| Compound | Case | Functional | Remark | Result |
|---|---|---|---|---|
| dissociation of adsorbed SiH₃Cl into SiH₂Cl* and H* on Si-terminated t-WSi₂(112) (tetragonal) | - | RPBE//rev-vdW-DF2 | not checked against measurements | reaction energy (each species adsorbed separately) -1.19 eV |
| fragmentation of adsorbed Ni(PF₃)₄ into Ni(PF₃)₃ and PF₃ adspecies on Si-terminated NiSi₂(111) | - | RPBE//rev-vdW-DF2 | this method puts whole depositions too far uphill | reaction energy (each species adsorbed separately) 0.61 eV |
| methylated amorphous SiO₂ as a model for SiOCH, with 2.8 Si–CH₃ nm⁻² and 1.4 OH nm⁻² | reaction O-H* + Hf(MeCp)2Me(OMe) → O-Hf(MeCp)2Me* + MeOH (Hf(MeCp)2Me(OMe) = methoxo(methyl)bis(methylcyclopentadienyl)hafnium), 1.45 nm² cell | rev-vdW-DF2//r2SCAN+rVV10 | not checked against measurements; one patch of a glass that a learned potential made; the slab may have a lower form | reaction energy (from the separated reactants to the adsorbed products) -0.58 eV; reaction energy (from the separated reactants to the separated products) -0.44 eV; reaction energy (from the separated reactants to the separated products, with the surface annealed) -0.75 eV; desorption energy of the gaseous product 0.14 eV |
| the reaction Mo(C6H6)(CO)3* → Mo(cyclo[CCHCHCHCHCH])(CO)3* + H* on Mo(110) | - | r2SCAN+rVV10//rev-vdW-DF2 | this method puts whole depositions too far uphill | reaction energy (each species adsorbed separately) -0.26 eV |